When Ge_i diffusion in rhombohedral lanthanum aluminum oxide (path: the lowest for long-range travel, charge 0) is calculated with DFT-r2SCAN (remark: rough, as the host's stress is far from linear; depends on the cell's size; a rival form or path lies close; it may have changed its form; not checked against measurements), the migration energy at +1% strain under uniaxial stress along [100], most favorable orientation is 1.757 eV.